{"formula": "monoclinic HfO2", "sg": "P21/c", "case": "Al on Hf's site next to La on Hf's site, charge -2", "xc": "r2SCAN", "net Bader charge of one oxygen atom located 3.1 Å from the centre of the defect [e]": -1.41, "average partial charge from Bader analysis of 2 oxygen atoms 3.2 Å away from the defect center [e]": -1.31, "net Bader charge of one oxygen atom located 3.3 Å from the centre of the defect [e]": -1.30, "Bader charge on a single O atom at 3.4 Å from the defect centre, the lower of 2 distinct values there [e]": -1.43, "Bader charge on a single O atom at 3.4 Å from the defect centre, the higher of 2 distinct values there [e]": -1.29, "net Bader charge of one oxygen atom located 3.8 Å from the centre of the defect [e]": -1.42}